Task: estimate the PBEsol + spin-orbit coupling result for ThRh (space group Cmcm).
Answer: a-axis resistivity at 300 K 15 μΩ·cm, b-axis resistivity at 300 K 24 μΩ·cm and resistivity ρc at T = 300 K 13 μΩ·cm

Q: What does PBEsol + spin-orbit coupling give for PtB (space group P-3m1)?
A: The a-axis resistivity at 300 K is 14 μΩ·cm and the resistivity ρc at T = 300 K is 32 μΩ·cm.

Task: estimate the r²SCAN result for AlB2 (space group P6/mmm).
Answer: a-axis resistivity at 300 K 4.2 μΩ·cm and resistivity ρc at T = 300 K 3.5 μΩ·cm

Q: What does PBEsol + spin-orbit coupling give for WNiP (space group P-62m)?
A: The a-axis resistivity at 300 K is 110 μΩ·cm and the resistivity ρc at T = 300 K is 110 μΩ·cm.

Q: What does r²SCAN give for ThPtGa (space group P-62m)?
A: The a-axis resistivity at 300 K is 55 μΩ·cm and the resistivity ρc at T = 300 K is 32 μΩ·cm.

Task: estimate the PBEsol + spin-orbit coupling result for Ta2V3Si (space group P63/mmc).
Answer: a-axis resistivity at 300 K 78 μΩ·cm and resistivity ρc at T = 300 K 52 μΩ·cm

Q: What does r²SCAN give for SrAu2Al5 (space group Immm)?
A: The a-axis resistivity at 300 K is 12 μΩ·cm, the b-axis resistivity at 300 K is 20 μΩ·cm and the resistivity ρc at T = 300 K is 19 μΩ·cm.

Task: estimate the PBEsol + spin-orbit coupling result for HfTiN2 (space group R-3m).
Answer: a-axis resistivity at 300 K 17 μΩ·cm and resistivity ρc at T = 300 K 19 μΩ·cm

Task: estimate the r²SCAN result for LaNiCu4 (space group P-6m2).
Answer: a-axis resistivity at 300 K 32 μΩ·cm and resistivity ρc at T = 300 K 13 μΩ·cm

Q: What does r²SCAN give for YTaB4 (space group P6/mmm)?
A: The a-axis resistivity at 300 K is 6.9 μΩ·cm and the resistivity ρc at T = 300 K is 14 μΩ·cm.

Task: estimate the r²SCAN result for ScMg2Rh3 (space group P-3m1).
Answer: a-axis resistivity at 300 K 4.2 μΩ·cm and resistivity ρc at T = 300 K 4.4 μΩ·cm

Q: What does r²SCAN give for Y3Cu4Si4 (space group Immm)?
A: The a-axis resistivity at 300 K is 13 μΩ·cm, the b-axis resistivity at 300 K is 22 μΩ·cm and the resistivity ρc at T = 300 K is 34 μΩ·cm.

Task: estimate the r²SCAN result for LaCoSi3 (space group I4mm).
Answer: a-axis resistivity at 300 K 26 μΩ·cm and resistivity ρc at T = 300 K 32 μΩ·cm

Task: estimate the r²SCAN result for SrIrGe3 (space group I4mm).
Answer: a-axis resistivity at 300 K 33 μΩ·cm and resistivity ρc at T = 300 K 22 μΩ·cm

Task: estimate the r²SCAN result for Y2Cu2Te (space group P-6m2).
Answer: a-axis resistivity at 300 K 32 μΩ·cm and resistivity ρc at T = 300 K 270 μΩ·cm

Q: What does r²SCAN give for Y3Mg7Ru (space group P63/mmc)?
A: The a-axis resistivity at 300 K is 40 μΩ·cm and the resistivity ρc at T = 300 K is 30 μΩ·cm.